First-principles data

* HfZrTaS6, two-dimensional structure, isotropic in-plane strain of +2.4%: r2SCAN meta-GGA mean nearest-neighbor separation 2.516 angstrom, thickness between the outermost atoms 2.892 angstrom, min. Zr–1NN distance 2.567 angstrom, longest Zr–neighbour distance in the first coordination sphere 2.602 angstrom
* TaCu5Al4 in P4/mmm, at the lattice parameters of TaCo5Al4: r2SCAN meta-GGA mean nearest-neighbor separation 2.449 angstrom, mean first-shell distance ⟨R⟩ for the Cu site 2.550 angstrom
* YAu2Zn5 in Immm, biaxially strained by +1.5% in the (001) plane, cell otherwise fixed: r2SCAN meta-GGA mean nearest-neighbor separation 2.658 angstrom, min. Au–1NN distance 2.591 angstrom, longest Au–neighbour distance in the first coordination sphere 2.712 angstrom
* RuCuAl3 in I4mm, [110], [001] shear strain component = +6.75%: r2SCAN meta-GGA mean nearest-neighbor separation 2.487 angstrom, min. Ru–1NN distance 2.497 angstrom, longest Ru–neighbour distance in the first coordination sphere 3.124 angstrom
* Ag3CuAl2 in Amm2, at the lattice parameters of Ag3CuIn2: DFT (PBEsol) mean nearest-neighbor separation 2.798 angstrom, mean bond length between the Al site and its 12 nearest neighbours 2.917 angstrom
* AgAs2BiSe6, two-dimensional structure, at the lattice parameters of AgP2BiSe6: DFT (PBEsol) mean nearest-neighbor separation 2.436 angstrom, thickness between the outermost atoms 3.623 angstrom, mean bond length between the As site and its 4 nearest neighbours 2.390 angstrom
* Au4Ag2Li3 in C2/m, on the lattice of Au4Cu2Li3: DFT (PBEsol) mean nearest-neighbor separation 2.658 angstrom, mean bond length between the Ag site and its 12 nearest neighbours 2.731 angstrom
* ScRu2As2 in I4/mmm, at the lattice parameters of ScRu2P2: r2SCAN meta-GGA mean nearest-neighbor separation 2.436 angstrom, mean bond length between the As site and its 5 nearest neighbours 2.304 angstrom
* SrO2 in Pnma, biaxially strained by +1.6% in the (001) plane, cell otherwise fixed: DFT (PBEsol) mean nearest-neighbor separation 1.832 angstrom, min. O–1NN distance 1.490 angstrom, longest O–neighbour distance in the first coordination sphere 1.490 angstrom
* NiSiS in Pca2_1, at the lattice parameters of PtSiS: HSE06 hybrid DFT mean nearest-neighbor separation 2.276 angstrom, mean bond length between the Ni site and its 6 nearest neighbours 2.421 angstrom
* bcc SF6 in Im-3m, 6 GPa: HSE06+D3 mean nearest-neighbor separation 1.552 angstrom, min. F–1NN distance 1.552 angstrom, longest F–neighbour distance in the first coordination sphere 1.552 angstrom
* BaSrLaBiO6 in Cm, at the lattice parameters of BaSrLaTaO6: HSE06 hybrid DFT mean nearest-neighbor separation 2.190 angstrom, mean bond length between the Bi site and its 6 nearest neighbours 2.074 angstrom
* TiVO4 in I-4m2, at the lattice parameters of TiNbO4: r2SCAN meta-GGA mean nearest-neighbor separation 1.981 angstrom, mean bond length between the V site and its 6 nearest neighbours 1.987 angstrom
* Al3NP2 in P3m1, at the lattice parameters of Ga3NP2: r2SCAN meta-GGA mean nearest-neighbor separation 2.141 angstrom
* AuGaTeSe in P4mm, at the lattice parameters of AuInTeSe: DFT (PBEsol) mean nearest-neighbor separation 2.712 angstrom, mean bond length between the Ga site and its 6 nearest neighbours 2.888 angstrom
* Ba2SrAl2SnO9 in P-3m1, biaxially strained by +2.25% in the (0001) plane, cell otherwise fixed: r2SCAN meta-GGA mean nearest-neighbor separation 2.134 angstrom, min. O–1NN distance 1.953 angstrom, longest O–neighbour distance in the first coordination sphere 2.091 angstrom
* Ta3Co4Ge4 in Immm, on the lattice of Zr3Co4Ge4: r2SCAN meta-GGA mean nearest-neighbor separation 2.486 angstrom, mean first-shell distance ⟨R⟩ for the Ta site 2.807 angstrom
* Mo3Sn in Pm-3n, on the lattice of Cr3Sn: r2SCAN meta-GGA mean nearest-neighbor separation 2.446 angstrom, mean bond length between the Mo site and its 14 nearest neighbours 2.762 angstrom
* VRh7 in P-6m2, at the lattice parameters of VCo7: r2SCAN meta-GGA mean nearest-neighbor separation 2.470 angstrom, mean bond length between the Rh site and its 12 nearest neighbours 2.485 angstrom
* NiCr2S4 in Fd-3m, on the lattice of NiRh2S4: DFT (PBEsol) (remark: doubtful) mean nearest-neighbor separation 2.212 angstrom, mean bond length between the Cr site and its 6 nearest neighbours 2.348 angstrom
* Be3CdHg3S7 in R3m, +1% [0001] uniaxial strain, lateral dimensions fixed: r2SCAN meta-GGA mean nearest-neighbor separation 2.275 angstrom, min. Hg–1NN distance 2.470 angstrom, longest Hg–neighbour distance in the first coordination sphere 2.555 angstrom
* Ta4VPd in Amm2, +3% uniaxial strain along [100], other dimensions held: r2SCAN meta-GGA mean nearest-neighbor separation 2.735 angstrom, min. Ta–1NN distance 2.674 angstrom, longest Ta–neighbour distance in the first coordination sphere 3.351 angstrom
* CoSnF6 in I4/m, AFM stacking of FM (101) layers: DFT (PBEsol) mean nearest-neighbor separation 1.992 angstrom
* Pt4Cu5Al3 in P3m1, on the lattice of Ag4Cu5Al3: r2SCAN meta-GGA mean nearest-neighbor separation 2.547 angstrom, mean first-shell distance ⟨R⟩ for the Pt site 2.800 angstrom
* C14H10N4S4 in C2/m, -3.6% uniaxial strain along [001], other dimensions held: r²SCAN+D3(BJ) mean nearest-neighbor separation 1.201 angstrom, min. H–1NN distance 1.021 angstrom, longest H–neighbour distance in the first coordination sphere 1.081 angstrom
* CuNi3Sn3 in Cm, at the lattice parameters of AuNi3Sn3: r2SCAN meta-GGA mean nearest-neighbor separation 2.550 angstrom, mean bond length between the Cu site and its 12 nearest neighbours 2.942 angstrom
* RbFeI3 in P6_3/mmc, spiral order, spins rotating in 90° steps: DFT (PBEsol) mean nearest-neighbor separation 3.016 angstrom
* PtCoO2 in R-3m, +3% uniaxial strain along [0001], other dimensions held: r2SCAN meta-GGA mean nearest-neighbor separation 1.951 angstrom, min. O–1NN distance 1.917 angstrom, longest O–neighbour distance in the first coordination sphere 2.053 angstrom
* Sb2PTe3 in Cm, at the lattice parameters of As2PTe3: r²SCAN+D3(BJ) mean nearest-neighbor separation 2.765 angstrom, mean first-shell distance ⟨R⟩ for the Sb site 2.908 angstrom
* CaMn2O5 in Pmmn, at the lattice parameters of CaV2O5: r2SCAN meta-GGA mean nearest-neighbor separation 1.851 angstrom, mean first-shell distance ⟨R⟩ for the Mn site 1.704 angstrom
* FeO in P63/mmc, spins 120° spiral: DFT (PBEsol) mean nearest-neighbor separation 2.011 angstrom
* kotulskite (PdTe), [1-100], [0001] shear strain component = +1.5%: r2SCAN meta-GGA mean nearest-neighbor separation 2.793 angstrom, min. Te–1NN distance 2.791 angstrom, longest Te–neighbour distance in the first coordination sphere 2.828 angstrom